Crystal; Space group; System; Functional; Result
CsAl3Sb2Te2; P42/mmc; (001) surface; HSE06, as a correction to r²SCAN+rVV10; "ionisation energy by HSE06 1.91 eV; electron affinity by HSE06 at the most stable face 0.22 eV"
Li17Zr9N17; Cm; -; r2SCAN meta-GGA; "shear modulus 108 GPa; Young's modulus 254 GPa"